Computed values

Task: estimate the DFT-HSE06 result for AlLa₂SrC (P4/mmm).
Answer: atomic volume 29 Å^3/atom

Task: estimate the rVV10 result for ordered VS₁.₅Te₀.₅ (P3m1) (lattice parameters set to Ge₂S₃Te values).
Answer: calculated band gap 0.0 eV

Q: What does SCAN+rVV10 give for half-Heusler PtTiGe (F4̄3m)?
A: The calculated min. direct gap is 2.064 eV.

Q: What does DFT-PBEsol give for LiNaRbP (R3m)?
A: The lowest Γ-point phonon frequency excluding acoustic modes (imaginary reported as negative) is 72.16 1/cm.